Calculated properties

| Compound | System | Theory | Remark | Formation energy referenced to gas-phase H2 [eV] | Change in E_ads with respect to the pristine surface (positive = less strongly bound) [eV] |
|---|---|---|---|---|---|
| H adatom on Ru(10-15) already carrying 5.9 C2H5 species/nm² | lateral cell area: 1.35 nm² | optB88-vdW//rev-vdW-DF2 | the same calculation in rev-vdW-DF2 missed its lab check on clean surfaces; the layer rearranges into a lower form than its reference; the search may have missed a lower arrangement of the layer | -0.54 | 0.07 |